Simulation summary

Y2NiPd7P4 (space group C2, monoclinic), middle dopant pair by r2SCAN+SOC => N(E) within ~0.4 eV of EF 0.399 states/eV per atom
rock-salt NbC (space group Fm-3m) by r2SCAN+D3(BJ)+SOC => N(E) within ~0.4 eV of EF 0.369 states/eV per atom
Pd2B (space group Pnnm, orthorhombic), (001) surface, film thickness 7.8 Å by BEEF-vdW => N(E) within ~0.2 eV of EF 0.424 states/eV per atom
SrNi4O8 (space group R-3m, rhombohedral), Co replacing Ni (CoNi) (site 1 of 2), x_Co = 25% by GGA-PBEsol => N(E) within ~0.4 eV of EF 0.585 states/eV per atom, spin polarization P close to the Fermi level 32.75 %, total spin moment ms of the cell 0.890 μ_B, maximum local spin moment 0.226 μ_B
InGaNAs (space group P3m1, trigonal), Cd replacing In (CdIn), site fraction 1/9 by GGA-PBEsol => substitution energy E_sub 0.5 eV
L12 TaCo3 by LDA => N(E) within ~0.4 eV of EF 1.137 states/eV per atom
CaPdNiAl5 (space group Imm2, orthorhombic), neutral missing Ni atom (VNi), calculated in a cell of 32 atoms by HSE03 => N(E) within ~0.4 eV of EF 0.305 states/eV per atom
Sc2S3 (space group Fddd), Nb substituting for Sc (site 1 of 2), 1 in 16 by SevenNet-l3i5 (machine-learned potential) => substitution energy E_sub 2.6 eV
H2HgNBr (space group Pmma, orthorhombic) by LDA (remark: doubtful: it includes the strain energy of another functional's geometry) => ΔEf -0.5 eV per atom
BaCaZn (space group P4/mmm), (110) surface, 8.2 Å film by r2SCAN+SOC => computed bandgap energy 0.0 eV
W2Ni5Pt (space group C2, monoclinic), middle dopant pair by r2SCAN+SOC => N(E) within ~0.4 eV of EF 0.508 states/eV per atom
Pd5SnGe (space group P4/mmm, tetragonal), Cd replacing Sn (CdSn), site fraction 1/4 by r²SCAN => a 4.015 Å, cell length c 6.988 Å, avg. dopant–NN distance (12 neighbors) 2.851 Å, volume change per atom -0.040 %
Zr4AlN2 (space group Cmcm, orthorhombic), O replacing N (ON), site fraction 1/8 by HSE => substitution energy E_sub -1.4 eV
W2RuSe4 (space group P-1), (100) surface, 13.1 Å film by PET-OMAD-S (machine-learned potential) => surface energy σ 0.3 J/m^2
MgCe2Cu2 (space group P4/mbm, tetragonal), (100) surface, film thickness 3.9 Å by r2SCAN+SOC => vacuum work function 2.8 eV
V2PdAgS4 (space group P-3m1, trigonal), (11-20) surface, film thickness 4.7 Å by HSE (remark: doubtful: it includes the strain energy of another functional's geometry) => surface energy σ 1.0 J/m^2
HfTiFeIr (space group F-43m), neutral Hf-on-Ir antisite, 32-atom cell by PBEsol+DMFT => largest long-lived d-shell local moment in the paramagnetic state 0.893 μ_B, maximum instantaneous local moment of a d shell 1.862 μ_B
antimony telluride (space group P-3m1, trigonal), 2D sheet, 1L nanosheet by r2SCAN+D3(BJ) => VBM depth below vacuum 5.1 eV
YFe4Si2 (space group P42/mnm, tetragonal), (100) surface, film thickness 10.5 Å by GGA-PBEsol => total magnetic moment per atom 0.6 Bohr magnetons per atom
Nb2VCr (space group C2, monoclinic) by vdW-DF2 => N(E) within ~0.4 eV of EF 1.250 states/eV per atom, mixing energy relative to V3Cr and Nb3Cr in the Immm structure 22.57 meV per atom
Cu7Al6 (space group R-3m, rhombohedral), (10-11) surface, film thickness 4.1 Å by r²SCAN => mean nearest-neighbour (NN) spacing 2.468 Å, slab thickness between the outermost nuclei 3.197 Å, minimum nearest-neighbour distance 2.376 Å
Sn2Ge3SeTe4 (space group Imm2), (100) surface, 8.4 Å film by HSE => computed smallest direct gap 0.670 eV
AlGaTe5 (space group I-4, tetragonal) by r2SCAN+D3(BJ) => computed bandgap energy 1.5 eV
Zr2RuZn (space group P4/mmm, tetragonal) by r²SCAN => a 3.273 Å, cell length c 6.672 Å
Zr4ZnCdO (space group P-1) by HSE => ΔEf -0.9 eV per atom
V5GaGe2 (space group I4/mcm, tetragonal), (101) surface, film thickness 8.5 Å by HSE (remark: doubtful: it includes the strain energy of another functional's geometry) => surface energy σ 2.0 J/m^2
Ga5As4Sb (space group I-4m2, tetragonal), (100) surface, film thickness 8.1 Å by r²SCAN => VBM depth below vacuum 4.9 eV
strontium orthosilicate (space group Fddd, orthorhombic), (001) surface, film thickness 12.9 Å by GGA-PBEsol => conduction band minimum below the vacuum level 2.3 eV
Mg4ZnSe5 (space group I-4m2, tetragonal), (100) surface, film thickness 6.2 Å by PET-OMat-S (machine-learned potential) => surface energy σ 0.4 J/m^2
Ca2RhZn3 (space group R-3m, rhombohedral), neutral missing Ca atom (VCa), pure-element reservoirs, 24-atom supercell by GGA-PBEsol => formation energy 1.3 eV
Co3Pt4Cu (space group P4/mmm, tetragonal), (110) surface, film thickness 7.6 Å by HSE (remark: doubtful: the cells may be in different spin or electronic states, so their differences needn't come from the stated change) => total magnetic moment per atom 1.1 Bohr magnetons per atom
In2GaAs3 (space group C2221, orthorhombic), (110) surface, film thickness 5.7 Å by HSE => computed bandgap energy 0.9 eV